| crystal | space group | case | theory | remark | result |
|---|---|---|---|---|---|
| Al2GaB2P5 | Cm | +4.5% uniaxial strain along [010], other dimensions held | PBEsol | without LO-TO splitting | top zone-centre optical mode 677 1/cm |
| Zr4Au | I4/mmm | - | MACE-MPA-0 (machine-learned potential) | - | heat of formation -0.23 eV atom⁻¹ |
| K2NaIBr2 | Immm | - | rev-vdW-DF2 | doubtful: it includes the strain energy of another functional's geometry | K2NaI3–K2NaBr3 mixing energy (Immm endmembers as reference) 6.319 meV atom⁻¹ |
| MgCd3SeTe3 | Amm2 | - | HSE06 | - | calculated energy gap 1.55 eV |
| Cs2CoS2F | P-3m1 | - | PBEsol | - | heat of formation -1.28 eV atom⁻¹ |
| Pb4S7O | P1 | - | GAM | doubtful: it includes the strain energy of another functional's geometry | heat of formation -0.26 eV atom⁻¹ |
| Li3CeBi2 | P-3m1 | -1.5% biaxial strain in the (10-10) plane | HSE06 | - | net magnetization 0.17 μ_B/atom |
| CdZn2As2 | R-3m | - | r2SCAN+rVV10 | - | volume per atom 21.3 A^3/atom |